rev-vdW-DF2 run on NH2 adsorbed on Ru(0001) already carrying 9.8 NH adsorbates per square nanometre, 1.02 nm² cell (remark: the layer rearranges into a higher form than its reference, and a lower one may exist) finished: Bader charge on the adsorbate (net) = -0.37 e, work-function difference between the surface with and without the adsorbate = -0.23 eV, largest harmonic frequency of the adsorbed species = 3416 1/cm
r²SCAN+rVV10 run on Hf(OMe)4 adsorbed on amorphous SiO2 with 4.1 OH per nm², coverage 0.69 per nm², intact (remark: one small patch, and a learned potential made the glass; the surface is metastable, as it has a lower form) finished: Bader charge on the adsorbate (net, positive for electron loss) = 0.04 e, adsorption-induced vacuum level shift = -0.36 eV
rev-vdW-DF2 run on cyclic C(CH2CH3)(O)CHCHCHCH adsorbed on the Rh(111) surface finished: Bader charge on the adsorbate (net) = -0.51 e, adsorption-induced work function change at a coverage of one adsorbate per 1.01 nm² = -0.77 eV, largest harmonic frequency of the adsorbed species = 3055 1/cm
rev-vdW-DF2 run on Mo(CH3)Cl4 adsorbed on the Mo(321) surface (remark: some starts fell apart, so it may be short-lived) finished: Bader charge on the adsorbate (net) = -1.46 e, adsorption-induced work function change at a coverage of one adsorbate per 1.11 nm² = 0.44 eV, largest harmonic frequency of the adsorbed species = 3035 1/cm